gas-phase ion-pair formation e⁻ + GeMe2Cl → GeMe2⁺ + Cl⁻ + e⁻ by CCSD(T)//ωB97X-D3(BJ) (remark: not checked against measurements) => 0 K thermochemical threshold energy 7.52 eV
pristine Mo(110), reaction HCOOH → O2CH* + H* (by O-H scission), lateral cell area: 1.12 nm² by optB88-vdW//r²SCAN+rVV10 (remark: r2SCAN+rVV10 missed its lab check on barriers) => activation energy from the adsorbed state 0.68 eV, transition-state energy relative to the separated reactants -1.03 eV
rutile (100) TiO₂/SnO₂ SL, alternating 3 and 3 cation planes, zero stress by DFT-LDA (remark: not checked against measurements) => total energy referenced to 0.5 rutile-phase TiO₂ plus 0.5 rutile-phase SnO₂ 78.1 meV per formula unit
dissociative electron ionisation of isolated Rh(OAc)₂ (products: Rh(OAc), rearranged OAc⁺, 2 e⁻) by ωB97M-V//ωB97X-D3(BJ) (remark: not checked against measurements) => 0 K thermochemical threshold energy 11.65 eV